Computed values

PbGeS$_2$ [Amm2] by r²SCAN+rVV10 => E$_{form}$ -0.48 eV/atom
VPbO$_2$ [R$\bar{3}$m], uniaxial strain ∥ [11$\bar{2}$0]: -1% by GGA-PBEsol => calculated VBM–CBM gap 0.00 eV